Computed values

rhombohedral V$_{3}$Cr$_{3}$As$_{2}$ (space group No. 155) | r²SCAN | D(E$_{F}$) 0.58 per eV per atom
Ti3VGa2N2 (space group P3m1) | r²SCAN | D(E$_{F}$) 0.38 per eV per atom